formula & space group & system & method & remark & result & measured \\
\hline
HfTi$_{4}$NbN$_{6}$ & #123 & Zr$_{Ti}$ (site 2 of 2), 1 in 16 & DFT (r2SCAN) & doubtful: it includes the strain energy of another functional's geometry & substitutional energy 0.2 eV & - \\
ScMnRh$_{2}$ & #225 & Au$_{Rh}$, 1 in 16 & DFT (PBEsol) & - & electronic DOS in a window of about ±0.4 eV centered on the Fermi energy 0.459 states/eV per atom; spin polarization near E$_{F}$ 36.18 %; max. atomic spin moment m$_{s}$ 3.770 Bohr magnetons & - \\
ilmenite-type CdSnO$_{3}$ & - & - & hybrid DFT (HSE06) & - & computed largest gap near E$_{F}$ 2.837 eV; computed gap between the highest occupied and lowest unoccupied levels 2.837 eV & band gap = 3.07 eV (ilmenite) \\
ordered Pb$_{2}$Zn$_{0.5}$Cd$_{0.5}$SnTe$_{4}$ & #139 & - & DFT (PBEsol) & doubtful: the cell and its end members may not have kept one structure & formation energy referenced to the P4/mmm phases of Pb$_{2}$CdSnTe$_{4}$ and Pb$_{2}$ZnSnTe$_{4}$ -1.057 meV atom⁻¹ & - \\
KV5S8 & C2/m & neutral S vacancy (site 4 of 4), 28-atom cell, from the pure elements & DFT (PBEsol) & doubtful: the cell, or its vacuum, may be too small for this result & formation enthalpy 2.1 eV & - \\
Mn$_{2}$Fe$_{3}$Co$_{2}$ & #12 & (110) surface, 3.8 Å film & DFT (PBEsol) & - & electronic DOS in a window of about ±0.2 eV centered on the Fermi energy 1.135 states/eV per atom; spin polarization near E$_{F}$ -23.58 %; max. atomic spin moment m$_{s}$ 2.641 Bohr magnetons & - \\
Ti2Sn & Pnma & (001) surface, 12.8 Å film & DFT (r2SCAN) & - & average nearest-neighbor distance 2.812 Å; film thickness measured between the outermost atomic centers 11.58 Å; shortest interatomic distance 2.733 Å & - \\
Cs$_{2}$LiCoC$_{6}$N$_{6}$ & #225 & neutral C$_{i}$, 32-atom cell & LDA+U & - & total spin magnetic moment of the cell 2.001 Bohr magnetons; max. atomic spin moment m$_{s}$ 0.900 Bohr magnetons & - \\